DFT results

| Compound | Symmetry | System | Method | Remark | Result |
|---|---|---|---|---|---|
| gallium nitride | - | complex formed by a P dopant on a N site and the H interstitial (P(N)–H(i)), spin-polarized, total moment 1 μB at charge state 0 and 0 μB at charge state -1, not the lowest-energy structure but a metastable one at charge state -1 | DD-r2SCAN | one charge is never the lowest (negative U); such values missed their lab check | vertical optical ionization energy, electron to the conduction band, initial charge state -1 2.15 eV; E_em for hole capture at q = -1 (vertical, if radiative) 1.54 eV |
| tantalum phosphide | No. 109 | cleavage along the (001) plane, NbAs-type, cleaved between atomic layers 1.90 Å apart to give Ta- and P-terminated surfaces | r2SCAN meta-GGA | r2SCAN probably overstates the clean faces' magnetism | largest magnetic moment on any atom after rigid separation by 1.4 Å 0.35 Bohr magnetons; largest magnetic moment on any atom after rigid separation by 1.9 Å 0.54 Bohr magnetons; largest magnetic moment on any atom after rigid separation by 2.6 Å 0.63 Bohr magnetons; largest magnetic moment on any atom after rigid separation by 3.6 Å 0.66 Bohr magnetons; largest magnetic moment on any atom after complete rigid separation 0.64 Bohr magnetons |